{"formula": "Ti2PtN", "sg": "Cmcm, No. 63", "case": "dilute Cl impurity", "xc": "DFT-r2SCAN", "heat of solution of Cl on N's site [eV]": 1.13, "heat of solution of Cl on N's site at saturation [eV]": 3.44, "change of volume by one atom of Cl on N's site [Å³]": 10.7}
{"formula": "Hf2InN", "sg": "P6_3/mmc, No. 194", "case": "dilute Cl impurity", "xc": "DFT-r2SCAN", "heat of solution of Cl on N's site [eV]": 0.79, "heat of solution of Cl on N's site at saturation [eV]": 3.48, "change of volume by one atom of Cl on N's site [Å³]": 10.9}